1. amorphous InGaZnO4, Ga atom (bonded to 4 O; 3.01 Å from the defect) at an O vacancy (charge 0; the missing O was bonded to 2 In and 2 Zn; nearest metals In at 1.7 Å, Zn at 1.8 Å, In at 2.4 Å, Ga at 3.0 Å and Zn at 3.5 Å): r2SCAN meta-GGA (remark: such values missed their lab check; a learned potential made the glass; includes a lasting rearrangement of the glass; the sign means little, as η is near 1) nuclear quadrupole coupling constant C_Q of ⁷¹Ga 7.4 MHz, EFG tensor asymmetry 0.91